With r²SCAN+U, we obtain for ZnVO3 (space group Pnma) a 11 component of the elastic stiffness tensor in Voigt notation of 420 GPa, a 12 component of the elastic stiffness tensor in Voigt notation of 131 GPa, a 13 component of the elastic stiffness tensor in Voigt notation of 172 GPa, a 22 component of the elastic stiffness tensor in Voigt notation of 346 GPa, a 23 component of the elastic stiffness tensor in Voigt notation of 105 GPa and a 33 component of the elastic stiffness tensor in Voigt notation of 345 GPa. With r2SCAN, we obtain for LaIrSn2 (space group Cmcm) a volume per atom of 24 A^3/atom. Calculations on CeAg2Si2 (space group I4/mmm) with r2SCAN yield a maximum local spin magnetic moment μ_spin within a sphere of 0.92 μB. Experiment gives CeAg2Si2 (I4/mmm) an ordered moment of 0.93 μB (for Ce). Calculations on C14H11CdClN4S (space group P-1) with HSE06 yield a theoretical VBM–CBM gap of 3.0 eV. With r2SCAN, we obtain for Mo2CrGa (space group Ama2) a worst-axis resistivity scaling figure of merit ρ_0 × λ of 16.1 ×10⁻¹⁶ Ω m². Calculations on DyMnSn2 (space group Pbam) with r2SCAN (remark: 4f levels left out) yield a Fermi-level density of states g(E_F) in the presence of SOC of 0.46 per eV per atom. Calculations on CoNi3 (space group P63/mmc) with r2SCAN yield a worst-axis resistivity scaling figure of merit ρ_0 × λ of 7.41 ×10⁻¹⁶ Ω m² and a spin polarisation of the current of 66 %. With r2SCAN, we obtain for EuAg2SiS4 (space group I222) a m(Eu) of 6.90 μB.